Task: estimate the HSE06+SOC result for electrons in SrBr2·H2O (space group Pnma).
Answer: absolute Seebeck coefficient S(T = 900 K) at doping level N = 1e+18 cm⁻³ -489 μV K⁻¹, absolute Seebeck coefficient S(T = 900 K) at doping level N = 1e+19 cm⁻³ -294 μV K⁻¹ and absolute Seebeck coefficient S(T = 900 K) at doping level N = 1e+20 cm⁻³ -126 μV K⁻¹